Computed values

r²SCAN run on Cu [Fm-3m], Ir-H pair (Ir on Cu's site and interstitial H), 108-site supercell, 4.00 Å apart, sharing 1 host neighbour, H beside 6 Cu finished: shortest hydrogen-copper distance = 1.80 Å